First-principles data

| compound | system | functional | remark | 0 K thermochemical threshold energy [eV] |
|---|---|---|---|---|
| electron-induced heterolysis W(PF₃)₄ → W(PF₃)₃⁺ + PF₃⁻ in the gas phase | - | ωB97M-V//ωB97X-D3(BJ) | not checked against measurements | 10.10 |
| gas-phase dissociative ionization e⁻ + MnCp(CO)(CNMe) → Mn(CO)(CNMe)⁺ + Cp + 2 e⁻ | CNMe: methyl isocyanide | PBE0-D3(BJ)//ωB97X-D3(BJ) | not checked against measurements; a ground state's spin is unsure | 8.80 |